Calculated properties

Task: estimate the r2SCAN result for a Ga atom (bonded to 4 O at 1.81 to 1.86 Å) in low-density a-InGaZnO<sub>4</sub> (ρ = 5.24 g/cm³) (quenched structure 7, no defects) (remark: such values missed their lab check; a learned potential made the glass).
Answer: ⁷¹Ga C_Q 11.5 MHz and asymmetry parameter η of the electric field gradient tensor 0.71

Task: estimate the HSE06 on r²SCAN geometries result for a Ga atom (bonded to 5 O; 3.92 Å from the defect) at an O vacancy (charge +2; the missing O was bonded to 3 Ga; nearest metals Ga at 2.1 Å, Ga at 2.4 Å, Ga at 3.0 Å, Ga at 3.2 Å and Ga at 3.5 Å) in amorphous Ga<sub>2</sub>O<sub>3</sub> (a-Ga<sub>2</sub>O<sub>3</sub>) (remark: such values missed their lab check; a learned potential made the glass; the structure isn't a minimum in HSE06; includes a lasting rearrangement of the glass).
Answer: ⁷¹Ga C_Q 10.2 MHz